Simulation summary

Co$_{2}$PtNi in Pmma, under 8 GPa pressure | DFT (PBEsol) | a 3.589 Å | unit-cell parameter b 3.536 Å | lattice parameter c 7.125 Å | ρ 13.65 g/cm³ | average distance from each atom to its closest neighbor 2.447 Å | d$_{min}$(Ni–first shell) 2.508 Å
C$_{16}$H$_{4}$Cl$_{4}$N$_{4}$ in P-1, under 6 GPa pressure | HSE06+D3 | a 5.403 Å | unit-cell parameter b 6.076 Å | lattice parameter c 9.230 Å | ρ 2.279 g/cm³ | average distance from each atom to its closest neighbor 1.308 Å | d$_{min}$(H–first shell) 1.076 Å
Hg$_{3}$HfSe$_{2}$Br$_{6}$ in P2$_{1}$/c | DFT (PBEsol) | a 6.878 Å | unit-cell parameter b 7.655 Å | lattice parameter c 13.52 Å | ρ 6.617 g/cm³ | average distance from each atom to its closest neighbor 2.568 Å | angle β between the conventional lattice vectors a and c 91.91 °
TaNb$_{3}$AsP$_{3}$ in Cm | DFT (r2SCAN) | a 11.99 Å | unit-cell parameter b 3.354 Å | lattice parameter c 6.751 Å | ρ 7.998 g/cm³ | average distance from each atom to its closest neighbor 2.544 Å | angle β between the conventional lattice vectors a and c 106.3 °
Sn8GePb7 in P-4, at 0.5 GPa | DFT (r2SCAN) | a 6.653 Å | lattice parameter c 13.32 Å | ρ 6.963 g/cm³ | average distance from each atom to its closest neighbor 2.836 Å | d$_{min}$(Pb–first shell) 2.771 Å | largest Pb–ligand distance in the first coordination shell 2.968 Å
TaMoRuCo$_{5}$ in Pmm2 | DFT (r2SCAN) | a 3.616 Å | unit-cell parameter b 3.649 Å | lattice parameter c 7.255 Å | ρ 11.67 g/cm³ | average distance from each atom to its closest neighbor 2.529 Å
BeZn$_{3}$Te$_{4}$ in P-4m2 | DFT (r2SCAN) | a 4.234 Å | lattice parameter c 12.07 Å | ρ 5.490 g/cm³ | average distance from each atom to its closest neighbor 2.583 Å
MnS2 in P63mc, -2.4% biaxial strain in the (0001) plane | rev-vdW-DF2 | a 3.219 Å | lattice parameter c 11.50 Å | ρ 3.831 g/cm³ | average distance from each atom to its closest neighbor 2.309 Å | d$_{min}$(Mn–first shell) 2.307 Å | largest Mn–ligand distance in the first coordination shell 2.312 Å; vs experiment: unstrained MnS2 (hauerite, Pa-3): density = 3.46 g/cm³ (specific gravity)
Ti3Cu4SiGe in P-6 | DFT (r2SCAN) | a 6.116 Å | lattice parameter c 3.828 Å | ρ 6.676 g/cm³ | average distance from each atom to its closest neighbor 2.418 Å
LaY$_{2}$O$_{4}$ in Cmcm, -0.75% (001) biaxial strain | DFT (r2SCAN) | a 3.332 Å | unit-cell parameter b 11.13 Å | lattice parameter c 11.09 Å | ρ 6.149 g/cm³ | average distance from each atom to its closest neighbor 2.296 Å | d$_{min}$(O–first shell) 2.230 Å
BiK₂RbCs₃As in P3m1, trigonal | DFT (r2SCAN) | a 6.161 Å | lattice parameter c 11.73 Å | ρ 3.644 g/cm³ | average distance from each atom to its closest neighbor 3.670 Å
Ba$_{3}$GeAlSn$_{2}$ in Imm2, ε_[100] = -4.5%, uniaxial | DFT (r2SCAN) | a 4.374 Å | unit-cell parameter b 5.302 Å | lattice parameter c 20.63 Å | ρ 5.199 g/cm³ | average distance from each atom to its closest neighbor 3.018 Å | d$_{min}$(Al–first shell) 2.498 Å